Calculated properties

LiAcOI2 [P4/nmm] was studied in r2SCAN+rVV10, where its highest ν_NQR(O) equals 0.084 MHz. NiIr4Ga3 [I4/mmm] was studied in r2SCAN meta-GGA, where its slope of ln(magnetic moment) vs. ln(volume) equals 0.56 and its bulk modulus equals 252 GPa. Within r2SCAN meta-GGA, L21 Pd2MnGe is found to have a Pd 4d contribution to N(EF) in states per eV per Pd atom of 0.27, a Mn 3d contribution to N(EF) in states per eV per Mn atom of 0.28, a Ge 4s contribution to N(EF) in states per eV per Ge atom of 0.097 and a Ge 4p contribution to N(EF) in states per eV per Ge atom of 0.51. Within r2SCAN+rVV10, BaPtAs2 [P2/m] is found to have a number of electrons in occupied 4p states per As atom of 3.8 and an arsenic 4p band centre (filled states only, Fermi level at zero) of -3.56 eV. La5Te5S2 [C2/m] was studied in r2SCAN+rVV10, where its EFG Vzz (S) equals -1.68 ×10²¹ V/m², its quadrupole asymmetry parameter for sulfur equals 0.56, its magnitude of CQ(S) equals 2.83 MHz and its highest ν_NQR(S) equals 1.48 MHz. Pd6Zn5Si [Immm] was studied in r2SCAN meta-GGA, where its optical reflectivity R at 450 nm equals 42 %, its optical reflectivity R at 550 nm equals 53 %, its optical reflectivity R at 633 nm equals 64 % and its optical reflectivity R at 650 nm equals 66 %. Ag2RuCl6 [P-1] was studied in r2SCAN+rVV10, where its distance to the convex hull equals 0.0 meV per atom, its E_coh equals 3.07 eV atom⁻¹ and its density equals 4.43 g/cm^3. MnAl3 [I4/mmm] was studied in r2SCAN meta-GGA, where its atomic volume equals 14 A^3/atom.